DFT results

grain boundary diffusion of Ti along the Σ5 (210)[001] symmetric tilt grain boundary in fcc Rh by RPBE (remark: the same calculation in r2SCAN missed its lab check) -> energy of the substitutional Ti above the most stable state of Ti there 0.00 eV, energy of the pair of substitutional Ti and a vacancy on Rh sites above the most stable state of Ti there 0.93 eV, energy of the Ti interstitial or interstitialcy above the most stable state of Ti there 0.95 eV